DFT results

Q: What does r2SCAN+rVV10 shifted to the HSE06 gap give for C15H12O2S in P-1?
A: The n_∞ is 1.88, the optical permittivity ε_opt is 3.52, the real part of the complex refractive index at 589 nm is 1.96, the double refraction at long wavelengths is 0.487, the optical anisotropy Δn (589 nm) is 0.605 and the Abbe no. is 13.